DFT results

The reaction O-H* + MoCl5 → O-MoCl4* + HCl on aminated m-HfO2(001) with 3.8 bridging NH2/nm² and 3.8 bridging OH/nm² (1.06 nm² cell, gas at 10 Pa) was studied in transition-state theory on HSE06-D3(BJ)//r²SCAN+rVV10 (remark: not checked against measurements; the slab has a lower form; with estimated vibrations), where its Arrhenius activation energy of the gaseous product's desorption step, 250 °C equals 0.33 eV and its log10 of the rate coefficient for desorption of the gaseous product in s⁻¹ at 250 °C equals 12.5.
Within transition-state theory on HSE06-D3(BJ)//r²SCAN+rVV10, the reaction O-H* + Ru(acac)2(CO)2 → O-Ru(acac)(CO)2* + Hacac (Ru(acac)2(CO)2 = bis(acetylacetonato)dicarbonylruthenium) at a full inhibitor layer of bis(dimethylamino)dimethylsilane (bound by SiMe2(NMe2)2 + H* → SiC4H12N* + C2H7N; 2.1 per nm²) on amorphous SiO2 with 4.1 OH/nm² (1.45 nm² cell, gas at 10 Pa) (remark: not checked against measurements; one patch of a glass that a learned potential made; the slab has a lower form; with estimated vibrations) is found to have an Arrhenius activation energy of the gaseous product's desorption step, 250 °C of 0.81 eV and a log10 of the rate coefficient for desorption of the gaseous product in s⁻¹ at 250 °C of 11.1.
Within transition-state theory on HSE06-D3(BJ)//r²SCAN+rVV10, the reaction O-H* + MoCl5 → O-MoCl4* + HCl at a full inhibitor layer of acetic acid (bound by AcOH + OH* → C2H3O2* + H2O; 3.4 per nm²) on amorphous WO3 with 4.1 OH per nm² (a model of tungsten's native oxide) (1.46 nm² cell, gas at 10 Pa) (remark: not checked against measurements; a product has no bond to the surface, and might desorb; a surface atom is drawn up, over an unknown barrier; its electronic state is in doubt; may be too low, as electrons probably enter the slab's coarsely sampled conduction band; one patch of a glass that a learned potential made; with estimated vibrations) is found to have an Arrhenius activation energy of the gaseous product's desorption step, 400 °C of 0.26 eV and a log10 of the rate coefficient for desorption of the gaseous product in s⁻¹ at 400 °C of 12.7.
Within transition-state theory on ωB97M-V//r²SCAN+rVV10, the reaction N-H* + Hf(OtBu)4 → N-Hf(OtBu)3* + tBuOH (Hf(OtBu)4 = tetrakis(tert-butoxo)hafnium) on a-Si3N4 (F: 4.3 nm⁻², NH: 4.3 nm⁻²) (1.16 nm² cell, gas at 10 Pa) (remark: not checked against measurements; its edge-sharing tetrahedra may be unusually reactive; one patch of a glass that a learned potential made; the slab has a lower form) is found to have an Arrhenius activation energy of the gaseous product's desorption step, 250 °C of 0.80 eV and a log10 of the rate coefficient for desorption of the gaseous product in s⁻¹ at 250 °C of 10.2.